First-principles data

Calculations on YNiB4 in I4/mmm (r2SCAN structure) with r2SCAN + spin-orbit coupling yield a resistivity–mean free path product for transport along a, constant-λ approximation of 23.4 ×10⁻¹⁶ Ω m², a (ρ₀λ)_c, constant mean free path of 21.5 ×10⁻¹⁶ Ω m² and a ρλ product (constant mean free path, from the direction-averaged conductivity) of 22.7 ×10⁻¹⁶ Ω m².
Calculations on the dissociation of adsorbed CHCHCHCHCHC into adsorbed CHCCHCHCHC and adsorbed H on the Ru/Si-terminated (110) surface of CsCl-type RuSi with harmonic transition-state theory on RPBE//rev-vdW-DF2 (remark: the barrier may be too low, as DFT didn't follow the whole path) yield a log10(k1/s⁻¹), forward step, T = 200 °C of 6.1, a log10(k1/s⁻¹), forward step, T = 300 °C of 7.4, a log10(k1/s⁻¹), forward step, T = 400 °C of 8.4 and a log10(k_rev/s⁻¹) at 300 °C, per site at unit coverages of 5.8.
Calculations on antipolar orthorhombic Pbca Hf0.5Zr0.5O2 with a gallium cation fraction of 6.25% and a compensating oxygen-vacancy concentration of 1.56% of O sites (clamped to the polar phase's (111) plane at +2% biaxial strain, in its own lowest orientation, one quasi-random Hf15Zr15Ga2O63 cell) with DFT (LDA) (remark: not checked against measurements) yield an energy relative to the polar orthorhombic Pca2_1 film of 1.5 meV per formula unit.
With DFT (r2SCAN), we obtain for a Ru(Al) center in CuAl2 in I4/mcm a relaxation volume in a 192-site supercell of -5.5 Å³, a minimum interatomic distance between the defect atom and Al of 2.45 Å, an off-centre displacement of the Ru defect atom from its site of 0.31 Å and a Bader charge on the Ru point-defect atom of -1.57 e.
With DFT (r2SCAN), we obtain for (111) cleavage with H occupying interstitial sites on the fracture plane in Pt in Fm-3m (3.72 H per nm² or 1 per 4 primitive cells of the plane, neutral cell, cut between atomic planes 2.27 Å apart) (remark: a lower, probably false magnetic state was set aside) an unrelaxed cleavage energy at full separation of 2.807 J m-2.
With DFT-PBEsol, we obtain for a 4-atom Au cluster on bare θ-TaN(0001), ending in Ta (unreacted with the surface) (remark: the same calculation in r2SCAN+rVV10 missed its lab check) an energy of the heaped or upright form less the flat-lying form of 1.21 eV.
Calculations on the gas-phase reaction Li(iPrCp) → Li + iPrCp with PBE0-D3(BJ) yield a r_min(Li–C), leaving ligand, reactant of 2.078 Å, a d_max(Li-C) to the leaving ligand in the reactant of 2.098 Å, a total Mayer-Wiberg bond order to the leaving ligand of 0.25, a sum of Bader atomic charges over the leaving ligand in the reactant of -0.87 e and a non-ZPE-corrected dissociation energy to fragments in their unrelaxed geometries of 359 kJ/mol.
Calculations on the dissociation of adsorbed SiF2CH3 into adsorbed CH3 and SiF2 on the Si-terminated C54 TiSi2(111) surface with harmonic transition-state theory on optB88-vdW//rev-vdW-DF2 (remark: the same calculation in rev-vdW-DF2 missed its lab check on barriers) yield a log10(k1/s⁻¹), forward step, T = 200 °C of 3.6, a log10(k1/s⁻¹), forward step, T = 300 °C of 5.1, a log10(k1/s⁻¹), forward step, T = 400 °C of 6.1 and a log10(k_rev/s⁻¹) at 300 °C, per site at unit coverages of 8.9.
Calculations on gas-phase silyl group transfer between MoOCl4 and SiHCl3 producing MoO(SiCl3)Cl3 and HCl with PBE0-D3(BJ)//ωB97X-D3(BJ) (ωB97X-V for some structures) (remark: not checked against measurements) yield an enthalpic barrier at 298 K from infinitely separated reactants along the singlet reaction path of 121.0 kJ/mol.
With DFT-PBEsol, we obtain for wurtzite GaN with Zn on 8.33% of the cation sites and Sn on 8.33% of the cation sites (stress-free, one quasi-random Ga40Zn4Sn4N48 cell) (remark: the same calculation in r2SCAN+rVV10 missed its lab check) an ε∞ (E ⊥ c) of 6.35 and an electronic dielectric constant along [0001] of 6.64.
Calculations on the gas-phase dissociative ionization e⁻ + GaH2(NMe2) → GaH2⁺ + NMe2 + 2 e⁻ with B2GP-PLYP-D3(BJ)//ωB97X-D3(BJ) (remark: not checked against measurements) yield a reaction threshold energy from thermochemistry at 0 K of 10.47 eV.
Calculations on the gas-phase dissociation SnCl4(NCMe)⁺ → SnCl3(NCMe) + Cl⁺ (NCMe: acetonitrile) with ωB97M-V//ωB97X-D3(BJ) (remark: not checked against measurements) yield a 0 K dissociation energy of 6.67 eV.
Calculations on the gas-phase reaction IrCp(CO)(SMe2) → IrCp(CO) + Me2S with PBE0-D3(BJ) yield a r(Ir-S), leaving ligand, reactant geometry of 2.249 Å, a total Mayer-Wiberg bond order to the leaving ligand of 0.61, a reciprocal of the compliance constant of the bond that breaks of 212 N/m, a sum of Bader atomic charges over the leaving ligand in the reactant of 0.18 e and a non-ZPE-corrected dissociation energy to fragments in their unrelaxed geometries of 236 kJ/mol.
Calculations on deposition of solid Mo from gaseous Mo(PF3)6 and H2O by Mo(PF3)6 + 18 H2O → Mo + 9 O2 + 6 PH3 + 18 HF, with all other species gaseous with r2SCAN+rVV10//rev-vdW-DF2 (remark: this method missed its lab check, putting depositions too far uphill) yield a reaction energy (electronic) of 57.46 eV, a reaction free energy at 200 °C with each gas at 1 bar of 45.23 eV, a reaction free energy at 300 °C with each gas at 1 bar of 43.16 eV and a reaction free energy at 400 °C with each gas at 1 bar of 41.08 eV.
With r2SCAN+rVV10, we obtain for a free-standing (101) film of 8 cation layers cut from polar orthorhombic (Pca21) HfO2 (polar axis c, with 3 HCl taken up on each face per 36 Å² cell, faces named by its polarization as cut) (remark: not checked against measurements; the film left that phase as it relaxed, and what it became depends on the search) an out-of-plane distance between metal-ion layers 1 and 2, numbered from the positively poled face of 1.925 Å, an out-of-plane distance between metal-ion layers 2 and 3, numbered from the positively poled face of 1.946 Å, an out-of-plane distance between metal-ion layers 3 and 4, numbered from the positively poled face of 1.921 Å, an out-of-plane distance between metal-ion layers 4 and 5, numbered from the positively poled face of 1.952 Å, an out-of-plane distance between metal-ion layers 5 and 6, numbered from the positively poled face of 1.915 Å and an out-of-plane distance between metal-ion layers 6 and 7, numbered from the positively poled face of 1.949 Å.
With B3LYP-D4/C-PCM, we obtain for the third transition state in the aqueous cleavage of the Si-Si bond of Si(OH)2F-SiH3 (a cluster model of silicon) by HF2⁻ (3 further explicit waters, etchant at 1 mol/L, associative path; at this point: H transfer) a d(Si–Si) for the bond to the leaving group of 4.121 Å and an unsigned wavenumber of the imaginary mode of 760 1/cm.
With RPBE on r2SCAN+rVV10 geometries, we obtain for a shorted capacitor of wurtzite Al0.75Sc0.25N (0001) between B-ended TiB2(0001) electrodes (8 cation planes thick, ordered alloy with zigzag chains of the rarer cation, AlB2-type TiB2 strained to fit the film, abrupt single-domain model) (remark: the same calculation in HSE06 missed its lab check; the electrode is strained by up to 6.8%) a conduction-band offset from the electrode Fermi level (P away from the interface) of 1.23 eV, an electron Schottky barrier height with polarization pointing toward the interface of 2.47 eV, a depth of the valence-band maximum below the electrode Fermi level (P away from the interface) of 2.68 eV and a p-type Schottky barrier with polarisation pointing towards the interface of 1.44 eV.
Calculations on the removal of CO from gaseous MoBr(CO)4 to leave MoBr(CO)3 with B2GP-PLYP-D3(BJ)//ωB97X-D3(BJ) (remark: not checked against measurements) yield a bond strength (BDE, 0 K) of 1.12 eV.
With ωB97M-V//ωB97X-D3(BJ), we obtain for the gas-phase dissociation MoMeCl⁺ → MoCl + CH3⁺ (remark: not checked against measurements) a 0 K dissociation energy of 4.08 eV.
Calculations on an In atom (with a share of the trapped electrons; neighbours O at 2.12, 2.20, 2.26, 2.28 and 2.32 Å; nearest metal Ga at 2.93 Å; 3.22 Å from the defect) at interstitial H (charge -1; as a hydroxyl; nearest metals Zn at 2.3 Å, In at 2.5 Å, In at 2.8 Å, Zn at 2.8 Å and Ga at 3.1 Å) in amorphous indium gallium zinc oxide with an atomic ratio of In:Ga:Zn = 1:1:2 with DFT (r2SCAN) (remark: not checked against measurements; a learned potential made the glass; it may ionize in a larger cell; metals trap two of the electrons, and in HSE06 such forms are almost never as stable as charge +1; includes a lasting rearrangement of the glass; without the cell's charged background, about 0.2 eV higher per unit of positive charge; with the core hole its sign may differ) yield an initial-state In 1s binding energy relative to the average for indium in the defect-free film of 0.00 eV and an initial-state In 1s core-level binding energy shift relative to the same atom in the defect-free structure of 0.01 eV.
With harmonic transition-state theory on rev-vdW-DF2, we obtain for the reaction MoNI3* → MoI3* + N* on Mo/N-terminated β-Mo2N(001) (remark: this method missed its lab check on barriers; the program warned about an electronic state; the barrier may be far too high, as the path may not begin at the reactant's lowest pose; only an estimate, as no saddle converged) a log10(k1/s⁻¹), forward step, T = 200 °C of 1.4, a log10(k1/s⁻¹), forward step, T = 300 °C of 3.4 and a log10(k1/s⁻¹), forward step, T = 400 °C of 4.8.
With vdW-DF2, we obtain for AlCl3 on bare TiN(111) (Ti termination) (coverage 1.08 per nm², intact) (remark: at best metastable, as a reacted form is lower in r2SCAN+rVV10) a minimum Al-Ti distance between adsorbate Al and surface Ti of 2.80 Å.
Calculations on gaseous AsF2Br (name: bromodifluoroarsine) with r2SCAN-D4//ωB97X-D3(BJ) (remark: not checked against measurements) yield an adiabatic ionization energy of 10.90 eV, an electron affinity (adiabatic) of 1.45 eV and an anion VDE of 3.41 eV.
Calculations on an O atom (bonded to 2 In and 1 Zn; 2.84 Å from the defect) at an O vacancy holding two H (charge +2; as one H on metal and a hydroxyl; the missing O was bonded to 1 In, 1 Ga and 1 Zn; nearest metals Zn at 1.9 Å, In at 2.1 Å, Ga at 2.7 Å, Zn at 3.4 Å and Zn at 3.4 Å) in amorphous InGaZnO4 of low density (5.53 g/cm³) with HSE06 on r2SCAN geometries (remark: such values missed their lab check; a learned potential made the glass; the sign means little, as η is near 1) yield a ¹⁷O quadrupolar coupling constant C_Q of 3.73 MHz.
With r2SCAN + Boltzmann transport (3- and 4-phonon and isotope scattering), we obtain for zinc-blende AlP in F-43m (remark: only informally compared with measurements) a lattice thermal conductivity at 300 K with a boundary scattering length of 20 nm of 14.5 W m-1 K-1, a lattice thermal conductivity at 300 K with a boundary scattering length of 100 nm of 37.4 W m-1 K-1 and a lattice thermal conductivity at 300 K with a boundary scattering length of 1000 nm of 76.1 W m-1 K-1.
Calculations on SnO2 (P42/mnm) with a substitutional fluorine concentration of 1.7×10²¹ cm⁻³ (3.12% of the oxygen positions) (periodic array of neutral dopants, at the undoped r2SCAN lattice, no spin-orbit coupling) with DFT (r2SCAN) (remark: the same calculation in HSE06 missed its lab check) yield a calculated ΔEg (undoped host, same electron density, jellium background) of -0.012 eV, an absorption-edge blueshift for the pristine host with as many added electrons and a uniform compensating background of 1.813 eV, an electron optical effective mass (undoped host, same electron concentration, jellium background) of 0.453 m_0 and an unscreened plasma energy ħω_p of the undoped host at the same electron density in jellium of 2.29 eV.
Calculations on the gas-phase dissociative electron attachment e⁻ + MgCl(OSiMe3) → Mg(OSiMe3)⁻ + Cl with r2SCAN-D4//ωB97X-D3(BJ) (remark: not checked against measurements) yield a reaction threshold energy from thermochemistry at 0 K of 3.44 eV.
Calculations on w-AlN:In with In at 16.7% of cation sites ((0001) film at +2% biaxial strain, one quasi-random Al40In8N48 cell, lowest unconstrained path found for polarization reversal in 48 formula units) with HSE06 on r2SCAN+rVV10 geometries yield a calculated bandgap (at the transition state) of 3.74 eV.
With r2SCAN-D4//ωB97X-D3(BJ), we obtain for gaseous AsI2 (name: arsenic diiodide) (remark: not checked against measurements; probably a little low, as the bonds to iodine come out too short) an EA_v of 1.75 eV.
With DFT (r2SCAN), we obtain for an O atom (bonded to 3 In and 1 Zn; 3.21 Å from the defect) at interstitial H (charge +1; as a hydroxyl; nearest metals Zn at 2.4 Å, In at 2.5 Å, In at 2.7 Å, Ga at 3.0 Å and In at 3.0 Å) in amorphous indium gallium zinc oxide with an atomic ratio of In:Ga:Zn = 3:1:2 (remark: not checked against measurements; a learned potential made the glass; without the cell's charged background, about 0.2 eV higher per unit of positive charge; with the core hole its sign may differ) an initial-state O 1s binding energy relative to the average for oxygen in the defect-free film of -0.43 eV and an initial-state O 1s core-level binding energy shift relative to the same atom in the defect-free structure of 0.07 eV.
With scalar-relativistic r2SCAN, we obtain for an isolated pair of neutral Rh and Sb atoms (lowest electronic state found, spin-unrestricted) a Nα − Nβ at R = 0.35 Å of 4, a Nα − Nβ at R = 0.4 Å of 4, a Nα − Nβ at R = 0.45 Å of 2, a Nα − Nβ at R = 0.7 Å of 2, a Nα − Nβ at R = 0.8 Å of 2 and a Nα − Nβ at R = 0.9 Å of 2.
Calculations on the gas-phase dissociative electron attachment e⁻ + MoCp2(OH)2 → MoCp(OH)2 + Cp⁻ with B2GP-PLYP-D3(BJ)//ωB97X-D3(BJ) (remark: not checked against measurements; a ground state's spin is unsure) yield a reaction threshold energy from thermochemistry at 0 K of 1.00 eV.